Within r2SCAN meta-GGA, Ba2InSbO6 in Fm-3m is found to have a ΔH_f of -2.5 eV/atom.
rhombohedral cadmium metastannate was studied in DFT-LDA, where its ΔH_f equals -1.7 eV/atom.
Within DFT-LDA, InBN2 in P-4m2 (remark: doubtful: it includes the strain energy of another functional's geometry) is found to have a ΔH_f of -0.3 eV/atom.
CaCd2P2 in P-3m1 was studied in PET-MAD-S 1.6 (machine-learned potential), where its ΔH_f equals -0.7 eV/atom.